r2SCAN+U gives a (01-1)-oriented Mn3Fe4V6O24 surface (space group No. 2) (outermost layer O, subsurface half a plane of Mn2O2 and VO2, from the bulk band edges) an IP of 6.59 eV.
HSE06 hybrid DFT predicts that a (0001)-oriented 1T-hafnium disulphide surface (outermost layer S, subsurface Hf, from the bulk band edges) has an IP of 6.84 eV.
HSE06 hybrid DFT gives a (011)-oriented beta-ferrous sulphate surface (outermost layer half a plane of FeO2, subsurface O, from the bulk band edges) an IP of 7.44 eV.
HSE06 hybrid DFT gives a (01-1)-oriented CdC12N2H10Br2 surface (space group No. 2) (outermost layer H, subsurface Br, from the bulk band edges) an IP of 6.29 eV.
r2SCAN meta-GGA gives a (11-20)-oriented Sr2Zn2Sb2O surface (space group No. 194) (outermost layer Sr2Zn2Sb2O, subsurface Sr2Zn2Sb2O, from the bulk band edges) an IP of 3.74 eV.
HSE06 hybrid DFT gives the (10-10) facet of Ba3CdTa2O9 (barium cadmium tantalate) (space group No. 164) (outermost layer half a plane of BaCdO, subsurface 2 O, from the bulk band edges) an IP of 5.82 eV.
HSE06 hybrid DFT predicts that a (100)-oriented Ir4Ge5 surface (space group No. 116) (outermost layer half a plane of Ge, subsurface Ge and Ge, from the bulk band edges) has an IP of 4.61 eV.
HSE06 hybrid DFT gives a (110)-oriented MnGa2F6 surface (space group No. 15) (outermost layer MnF, subsurface 2 F, from the bulk band edges) an IP of 7.04 eV.